DFT results

Calculations on Pt3Se4Te2 (P3m1, #156) with r2SCAN yield a calculated band-gap energy of 0.00 eV.